## HfTi2NiPd3As4 (Pm, No. 6)
r²SCAN results
N(E_F) including spin-orbit coupling: 0.13 per eV per atom

## TiW (Cmmm)
r²SCAN results
binding energy per atom relative to free atoms (SOC included): 6.10 eV/atom

## NaBiGe2Cl8 (P-1, No. 2)
r2SCAN+rVV10 results
Ge–Cl nearest-neighbor distance: 2.31 Å
Bi–Cl nearest-neighbor distance: 2.71 Å
Na–Cl nearest-neighbor distance: 2.75 Å

## C3HI2NS (P21/c)
r2SCAN+rVV10 results
magnitude of e²qQ/h at the N site: 3.69 MHz
highest pure quadrupole resonance frequency of nitrogen: 2.81 MHz
zz component of the S electric-field-gradient tensor in its principal axis system: 16.8 ×10²¹ V/m²
quadrupole asymmetry parameter for sulfur: 0.56
magnitude of e²qQ/h at the S site: 28.3 MHz
highest pure quadrupole resonance frequency of sulfur: 14.8 MHz